Calculated properties

Q: What does PET-MAD-S 1.6 (machine-learned potential) give for Ni3Nb in #59 (-3% (001) biaxial strain)?
A: The energy difference ΔE with respect to the unstrained lattice is 25.44 meV/atom and the average in-plane stress (σxx + σyy)/2 (tensile > 0) is -11.74 GPa.

Task: estimate the SevenNet-l3i5 (machine-learned potential) result for ordered Cs0.5Rb0.5Ga3 in #8 (+3.6% shear deformation between [010] and [100]).
Answer: energy difference ΔE with respect to the unstrained lattice 0.851 meV/atom and shear stress τ 0.289 GPa

Task: estimate the DFT (PBE) result for GeSi7 in P-4m2 (-3% biaxial strain in the (001) plane, other dimensions held).
Answer: energy difference ΔE with respect to the unstrained lattice 25.47 meV/atom and average in-plane stress (σxx + σyy)/2 (tensile > 0) -6.921 GPa

Q: What does DFT (PBEsol) give for Ge2Si in P3m1 (+4.5% biaxial strain in the (0001) plane, other dimensions held)?
A: The energy difference ΔE with respect to the unstrained lattice is 48.42 meV/atom and the average in-plane stress (σxx + σyy)/2 (tensile > 0) is 6.986 GPa.

Task: estimate the PET-OMat-S (machine-learned potential) result for ZrVTe8 in P422 (+0.5% uniaxial strain along [110]).
Answer: energy difference ΔE with respect to the unstrained lattice 0.137 meV/atom and axial stress under uniaxial loading (tensile positive) 0.279 GPa

Task: estimate the GFN1-xTB (tight binding) result for ordered Ga0.8Al0.2P in #44 (-1.2% (001) biaxial strain).
Answer: energy difference ΔE with respect to the unstrained lattice 2.202 meV/atom and average in-plane stress (σxx + σyy)/2 (tensile > 0) -1.340 GPa

Task: estimate the GFN1-xTB (tight binding) result for ordered In0.6Ga0.4As in #119 (-1.5% (100) biaxial strain).
Answer: energy difference ΔE with respect to the unstrained lattice 3.129 meV/atom and average in-plane stress (σxx + σyy)/2 (tensile > 0) -1.292 GPa

Task: estimate the DFT (PBE) result for ordered In0.5Ga0.5N in #156 (uniaxial strain ∥ [1-100]: -4.5%).
Answer: energy difference ΔE with respect to the unstrained lattice 16.49 meV/atom and axial stress under uniaxial loading (tensile positive) -8.235 GPa

Q: What does DFT (PBE) give for Cd2K3Cl7 in #139 (-0.75% (100) biaxial strain)?
A: The energy difference ΔE with respect to the unstrained lattice is 0.731 meV/atom and the average in-plane stress (σxx + σyy)/2 (tensile > 0) is -0.377 GPa.

Q: What does rVV10 give for tin monoxide (SnO) in #31 (+1.2% (010) biaxial strain)?
A: The energy difference ΔE with respect to the unstrained lattice is 1.173 meV/atom and the average in-plane stress (σxx + σyy)/2 (tensile > 0) is 0.771 GPa.

Task: estimate the MACE-MPA-0 (machine-learned potential) result for wurtzite BeO in P63mc (+1% biaxial strain in the (0001) plane, other dimensions held).
Answer: energy difference ΔE with respect to the unstrained lattice 2.140 meV/atom and average in-plane stress (σxx + σyy)/2 (tensile > 0) 4.713 GPa

Task: estimate the DFT-LDA result for GeSi5 in #12 (uniaxial strain ∥ [010]: -3%).
Answer: energy difference ΔE with respect to the unstrained lattice 9.862 meV/atom and axial stress under uniaxial loading (tensile positive) -5.285 GPa

Task: estimate the MACE-MPA-0 (machine-learned potential) result for AlHfCaSrO6 in #216 (-4.5% (001) biaxial strain).
Answer: energy difference ΔE with respect to the unstrained lattice 52.49 meV/atom and average in-plane stress (σxx + σyy)/2 (tensile > 0) -16.50 GPa

Task: estimate the DFT (PBE) result for GaAlO3 in R32 (+2.4% uniaxial strain along [0001]).
Answer: energy difference ΔE with respect to the unstrained lattice 5.375 meV/atom and axial stress under uniaxial loading (tensile positive) 7.921 GPa

Task: estimate the DFT (PBE) result for Zn5MgO6 in #115 (uniaxial strain ∥ [100]: +0.75%).
Answer: energy difference ΔE with respect to the unstrained lattice 0.246 meV/atom and axial stress under uniaxial loading (tensile positive) 0.928 GPa

Q: What does DFT (PBEsol) give for ordered Ga0.75Al0.25Sb in #156 (+1.5% shear deformation between [1-100] and [11-20])?
A: The energy difference ΔE with respect to the unstrained lattice is 0.756 meV/atom and the shear stress τ is 0.461 GPa.

Task: estimate the PBE+D3(BJ) result for ReMo3S8 in #44 (+2% (001) biaxial strain).
Answer: energy difference ΔE with respect to the unstrained lattice 4.874 meV/atom and average in-plane stress (σxx + σyy)/2 (tensile > 0) 2.276 GPa

Q: What does DFT (PBEsol) give for Ba2ZrSnO6 in P4/mmm (+2.4% biaxial strain in the (110) plane, other dimensions held)?
A: The energy difference ΔE with respect to the unstrained lattice is 17.44 meV/atom and the average in-plane stress (σxx + σyy)/2 (tensile > 0) is 7.998 GPa.

Q: What does PET-MAD-S 1.6 (machine-learned potential) give for magnesium germanium nitride (MgGeN2) in #156 (-0.5% (0001) biaxial strain)?
A: The energy difference ΔE with respect to the unstrained lattice is 0.630 meV/atom and the average in-plane stress (σxx + σyy)/2 (tensile > 0) is -1.703 GPa.

Q: What does rigid-ion Morse (force field) give for MgAl2O4 in R3m (-1% biaxial strain in the (0001) plane)?
A: The energy difference ΔE with respect to the unstrained lattice is 2.531 meV/atom and the average in-plane stress (σxx + σyy)/2 (tensile > 0) is -4.425 GPa.

Task: estimate the SevenNet-l3i5 (machine-learned potential) result for ordered Zr0.5Ti0.5N in #123 (+1% (110) biaxial strain, out-of-plane dimension fixed).
Answer: energy difference ΔE with respect to the unstrained lattice 4.446 meV/atom and average in-plane stress (σxx + σyy)/2 (tensile > 0) 6.268 GPa

Task: estimate the DFT (PBE) result for InGaAlP3 in P3m1 (+2% biaxial strain in the (10-10) plane, other dimensions held).
Answer: energy difference ΔE with respect to the unstrained lattice 9.146 meV/atom and average in-plane stress (σxx + σyy)/2 (tensile > 0) 3.140 GPa

Task: estimate the DFT (PBE) result for ordered InTe0.5S0.5 in #69 (+2% (100) biaxial strain).
Answer: energy difference ΔE with respect to the unstrained lattice 2.740 meV/atom and average in-plane stress (σxx + σyy)/2 (tensile > 0) 0.709 GPa

Q: What does SevenNet-0+D3(BJ) (machine-learned potential) give for Zn2Co3O8 in #186 (+1% (0001) biaxial strain)?
A: The energy difference ΔE with respect to the unstrained lattice is 1.200 meV/atom and the average in-plane stress (σxx + σyy)/2 (tensile > 0) is 1.892 GPa.

Task: estimate the PET-MAD-S 1.6 (machine-learned potential) result for BaB2ZrO6 in #148 (-2% (0001) biaxial strain).
Answer: energy difference ΔE with respect to the unstrained lattice 5.939 meV/atom and average in-plane stress (σxx + σyy)/2 (tensile > 0) -3.426 GPa

Task: estimate the PET-OMat-S (machine-learned potential) result for SnSi5C6 in #156 (-3% (0001) biaxial strain).
Answer: energy difference ΔE with respect to the unstrained lattice 32.21 meV/atom and average in-plane stress (σxx + σyy)/2 (tensile > 0) -16.05 GPa

Task: estimate the DFT (PBEsol) result for YBiV2O8 in I-4m2 (+1.5% biaxial strain in the (110) plane).
Answer: energy difference ΔE with respect to the unstrained lattice 2.888 meV/atom and average in-plane stress (σxx + σyy)/2 (tensile > 0) 2.346 GPa

Q: What does MACE-MPA-0 (machine-learned potential) give for Fe2PtNi in Pmmm (+1.6% biaxial strain in the (010) plane)?
A: The energy difference ΔE with respect to the unstrained lattice is 4.007 meV/atom and the average in-plane stress (σxx + σyy)/2 (tensile > 0) is 3.081 GPa.

Q: What does PBE+D3(BJ) give for SnHfS4 in #164 (+2.4% (0001) biaxial strain)?
A: The energy difference ΔE with respect to the unstrained lattice is 12.05 meV/atom and the average in-plane stress (σxx + σyy)/2 (tensile > 0) is 3.496 GPa.

Q: What does PET-OMat-S (machine-learned potential) give for Ni3CoB2 in #42 (uniaxial [001] strain of +3%, laterally clamped)?
A: The energy difference ΔE with respect to the unstrained lattice is 9.771 meV/atom and the axial stress under uniaxial loading (tensile positive) is 11.58 GPa.

Q: What does MACE-MPA-0 (machine-learned potential) give for SnHfZn2O6 in #14 (+3% (010) biaxial strain)?
A: The energy difference ΔE with respect to the unstrained lattice is 19.05 meV/atom and the average in-plane stress (σxx + σyy)/2 (tensile > 0) is 8.524 GPa.

Q: What does SevenNet-l3i5 (machine-learned potential) give for Hf5CN4 in R-3m (+2% uniaxial strain along [0001])?
A: The energy difference ΔE with respect to the unstrained lattice is 4.185 meV/atom and the axial stress under uniaxial loading (tensile positive) is 5.684 GPa.